Calculated properties

Formula & Method & Remark & Result \\
\hline
amorphous aluminum hafnium silicon zirconium oxynitride (Hf/(Al+Hf+Si+Zr) = 0.24, Si/(Al+Hf+Si+Zr) = 0.24, Zr/(Al+Hf+Si+Zr) = 0.17, N/(N+O) = 0.09) & r²SCAN with HSE06's shift & a learned potential made the glass & theoretical Tauc bandgap E$_g$ 4.775 eV; n(633 nm) 1.908 \\
a-S$_{0.42}$Sb$_{0.36}$Ge$_{0.22}$ & r²SCAN+rVV10 & a learned potential made the glass; its conductivities tend to be high & k$_{min}$(300 K) in the Cahill-Pohl model 0.36 W/(m K); glass-limit thermal conductivity from Cahill's formula for T ≫ Θ$_D$ 0.36 W/(m K); longitudinal elastic wave speed 2.83 km s⁻¹; shear wave velocity 1.57 km s⁻¹ \\
amorphous Si32Al28B20Zn20 oxide & r²SCAN+rVV10 & a learned potential made the glass & harmonic specific heat at 100 K 0.265 J/(g K); harmonic specific heat at 150 K 0.404 J/(g K); harmonic specific heat at 200 K 0.520 J/(g K); harmonic specific heat at 250 K 0.618 J/(g K); harmonic specific heat at 300 K 0.698 J/(g K); harmonic specific heat at 400 K 0.818 J/(g K) \\
a-Ga$_{0.43}$Ge$_{0.3}$Zn$_{0.27}$O$_{1.52}$ & r²SCAN+rVV10 & a learned potential made the glass & average Born dynamical charge of gallium 2.96 e; average Born dynamical charge of germanium 3.43 e; average Born dynamical charge of oxygen -1.90 e; average Born dynamical charge of zinc 2.18 e \\